DFT results

With r2SCAN meta-GGA, we obtain for a Zn atom (neighbours O at 1.90, 1.92 and 1.94 Å; nearest metal Zn at 2.91 Å; 2.26 Å from the defect) at an O vacancy (charge +2; the missing O was bonded to 1 Ga and 3 Zn; nearest metals Zn at 2.3 Å, Zn at 2.4 Å, Ga at 2.7 Å, Zn at 2.7 Å and Zn at 3.2 Å) in amorphous Ga-Zn oxide (Ga:Zn = 1:5) (remark: not checked against measurements; a learned potential made the glass; without the cell's charged background, about 0.2 eV higher per unit of positive charge; with the core hole its sign may differ) an initial-state zinc 1s core-electron binding energy minus its mean value in the film without defects of 1.31 eV and an initial-state chemical shift of the Zn 1s XPS binding energy from the same atom's defect-free value of 1.15 eV.

With r2SCAN meta-GGA, we obtain for a Zn atom (neighbours O at 1.92, 1.95, 1.98 and 2.01 Å; nearest metal Ga at 3.01 Å; 3.26 Å from the defect) at an O vacancy (charge +2; the missing O was bonded to 1 In, 1 Ga and 1 Zn; nearest metals Zn at 2.4 Å, In at 2.5 Å, Ga at 2.8 Å, Zn at 3.1 Å and Zn at 3.3 Å) in amorphous In-Ga-Zn oxide (In:Ga:Zn = 1:3:2) (remark: not checked against measurements; a learned potential made the glass; without the cell's charged background, about 0.2 eV higher per unit of positive charge; with the core hole its sign may differ) an initial-state zinc 1s core-electron binding energy minus its mean value in the film without defects of -0.49 eV and an initial-state chemical shift of the Zn 1s XPS binding energy from the same atom's defect-free value of -0.38 eV.